- FeNi6 (R-3): EAM (force field) elastic stiffness coefficient c44 86.48 GPa, Poisson's ratio νH in the Hill approximation 0.291, polycrystalline P-wave velocity 6.115 km/s, transverse wave speed cT in a polycrystalline solid 3.321 km/s, Debye temperature (elastic) 501.4 K
- CaYSeS (R3m): MACE-MPA-0 (machine-learned potential) elastic stiffness coefficient c44 56.72 GPa, Poisson's ratio νH in the Hill approximation 0.233, polycrystalline P-wave velocity 5.388 km/s, transverse wave speed cT in a polycrystalline solid 3.180 km/s, Debye temperature (elastic) 366.2 K
- Mg₃CuAl₃Ge₂ (P6̄2m): PET-OMat-S (machine-learned potential) elastic stiffness coefficient c44 31.72 GPa, Poisson's ratio νH in the Hill approximation 0.290, polycrystalline P-wave velocity 5.497 km/s, transverse wave speed cT in a polycrystalline solid 2.988 km/s, Debye temperature (elastic) 380.9 K
- TaNbC (P3m1): PET-OMAD-S (machine-learned potential) elastic stiffness coefficient c44 67.01 GPa, Poisson's ratio νH in the Hill approximation 0.313
- Sr₃ScCrO₆ (R3̄c): rigid-ion Morse (force field) (remark: not the ground state) elastic stiffness coefficient c44 45.40 GPa, Poisson's ratio νH in the Hill approximation 0.269
- Fe2Ir2O7 (Fd-3m): r²SCAN (remark: not the ground state) elastic stiffness coefficient c44 59.35 GPa, largest atomic spin magnetic moment 4.003 μ_B, Poisson's ratio νH in the Hill approximation 0.332, polycrystalline P-wave velocity 6.053 km/s, transverse wave speed cT in a polycrystalline solid 3.038 km/s, Debye temperature (elastic) 464.6 K
- KLaSSe (R3m): PET-MAD-S 1.6 (machine-learned potential) elastic stiffness coefficient c44 22.30 GPa, Poisson's ratio νH in the Hill approximation 0.245, polycrystalline P-wave velocity 4.096 km/s, transverse wave speed cT in a polycrystalline solid 2.381 km/s, Debye temperature (elastic) 251.6 K
- Sc₄Rh₂NiGa (R3̄m): PET-OMat-S (machine-learned potential) elastic stiffness coefficient c44 32.84 GPa, Poisson's ratio νH in the Hill approximation 0.354, polycrystalline P-wave velocity 5.073 km/s, transverse wave speed cT in a polycrystalline solid 2.414 km/s, Debye temperature (elastic) 312.9 K
- hexagonal NiTe: MACE-MPA-0 (machine-learned potential) elastic stiffness coefficient c44 34.80 GPa, Poisson's ratio νH in the Hill approximation 0.331, polycrystalline P-wave velocity 4.120 km/s, transverse wave speed cT in a polycrystalline solid 2.069 km/s, Debye temperature (elastic) 260.1 K
- LaRhNP (P4/nmm): PET-MAD-S 1.6 (machine-learned potential) elastic stiffness coefficient c44 76.38 GPa, Poisson's ratio νH in the Hill approximation 0.279, polycrystalline P-wave velocity 5.728 km/s, transverse wave speed cT in a polycrystalline solid 3.171 km/s, Debye temperature (elastic) 419.5 K
- Rb2OsF6 (Fm-3m): PBEsol elastic stiffness coefficient c44 6.03 GPa, largest atomic spin magnetic moment 1.137 μ_B, Poisson's ratio νH in the Hill approximation 0.401, polycrystalline P-wave velocity 2.064 km/s, transverse wave speed cT in a polycrystalline solid 0.838 km/s, Debye temperature (elastic) 108.2 K
- Ba₂AgZn₃Sb₄ (P4̄m2): PET-OMat-S (machine-learned potential) elastic stiffness coefficient c44 22.09 GPa, Poisson's ratio νH in the Hill approximation 0.333